β-Si3N4(0001) with 6.0 NH2 and 6.0 NH per nm², etch step (*N)2Si(OH)2 + H2O(g) + NH3(g) → (*N)Si(OH)3 + *NH + NH3(g) (H2O breaking the Si-N back bond, with NH3 as the proton's relay; once the site has reacted with 1 H2O; the site also has a dative bond to *NH2), 1.50 nm² cell by ωB97M-V//r²SCAN+rVV10 (remark: not checked against measurements) => ΔEco-ads of the two molecules prior to reaction (negative means binding) -0.93 eV
α-quartz SiO2(10-10) surface with 7.6 vicinal Si-OH groups per nm², etch step (*O)2SiF2 + HF(g) + NH3(g) → (*O)SiF3 + *OH + NH3(g) (HF breaking the Si-O back bond, with NH3 as the proton's relay; once the site has reacted with 1 HF), 1.31 nm² cell by rev-vdW-DF2//r²SCAN+rVV10 (remark: not checked against measurements; a proton is already shared or passed in the adsorbed state) => pre-reaction coadsorption energy of the two molecules (negative values indicate binding) -1.72 eV
AlN(10-10), with one OH on each top Al and one H on each top N, etch step *Al + *NH + HF(g) + HF(g) → *Al-F + *NH-H + HF(g) (HF splitting its H-F bond over Al and NH, with a second HF as the proton's relay), 0.93 nm² cell by HSE06-D3(BJ)//r²SCAN+rVV10 (remark: not checked against measurements; the surface is metastable, as it has a lower form) => pre-reaction coadsorption energy of the two molecules (negative values indicate binding) -1.46 eV
fluorinated monoclinic ZrO2(001), with 7.5 bridging F per nm², etch step *ZrF2 + *O + HF(g) + H2O(g) → *ZrF2-F + *O-H + H2O(g) (HF splitting its H-F bond over ZrF2 and O, with H2O as the proton's relay), 1.07 nm² cell by RPBE//r²SCAN+rVV10 (remark: not checked against measurements) => pre-reaction coadsorption energy of the two molecules (negative values indicate binding) -1.00 eV, reaction energy ΔEr (free reactants → free products) -0.87 eV, energy of reaction from infinitely separated reactants to surface-bound products prior to desorption -1.21 eV, energy required to desorb the volatile reaction product 0.34 eV
chlorinated rutile TiO2(110) surface with 2.6 terminal and 2.6 bridging Cl atoms per nm², etch step *TiCl2 + *O + HF(g) + H2O(g) → *TiCl2-F + *O-H + H2O(g), where F is shared with Ti (HF splitting its H-F bond over TiCl2 and O, with H2O as the proton's relay), at a site where one Ti atom starts bonded to O at 1.83, O at 1.84, O at 1.96, O at 2.01, Cl at 2.47, Cl at 2.50 Å, 1.15 nm² cell by HSE06-D3(BJ)//r²SCAN+rVV10 (remark: not checked against measurements; includes the strain of a crowded layer; sensitive to the slab's thickness) => ΔEco-ads of the two molecules prior to reaction (negative means binding) -2.13 eV
(OH + H)/Si0.5Ge0.5(100) (one Si–OH and one Ge–H per dimer, alternate sides of the row), etch step (*Ge)(*GeH)(*Si)Si(OH) + HF(g) + HF(g) → (*Ge)(*Si)SiF(OH) + *GeH2 + HF(g) (HF breaking the Si-Ge dimer bond, with a second HF as the proton's relay), at the Si that starts bonded to O at 1.66, Si at 2.36, Ge at 2.40 and Ge at 2.46 Å, whose 2.46 Å bond breaks, 1.22 nm² cell by rev-vdW-DF2//r²SCAN+rVV10 (remark: not checked against measurements; one random arrangement of the alloy) => pre-reaction coadsorption energy of the two molecules (negative values indicate binding) -1.38 eV
Si(110), with one H on each top Si atom, etch step (*Si)(*SiH)2SiH + H2O(g) + H2O(g) → (*SiH)2SiH(OH) + *SiH + H2O(g) (H2O breaking the Si-Si back bond, with a second H2O as the proton's relay), 1.25 nm² cell by HSE06-D3(BJ)//r²SCAN+rVV10 with a CCSD(T) cluster correction (remark: not checked against measurements) => pre-reaction coadsorption energy of the two molecules (negative values indicate binding) -0.46 eV, reaction energy ΔEr (free reactants → free products) -0.13 eV, energy of reaction from infinitely separated reactants to surface-bound products prior to desorption -0.45 eV, energy required to desorb the volatile reaction product 0.32 eV
H-covered Ge(111) with one adatom bound to each topmost Ge, etch step (*Ge)GeF3 + HF(g) + NH3(g) → *GeH + GeF4(g) + NH3(g) (HF breaking the last Ge-Ge back bond, with NH3 as the proton's relay; once the site has reacted with 2 HF), 1.25 nm² cell by RPBE//r²SCAN+rVV10 (remark: not checked against measurements) => pre-reaction coadsorption energy of the two molecules (negative values indicate binding) -0.56 eV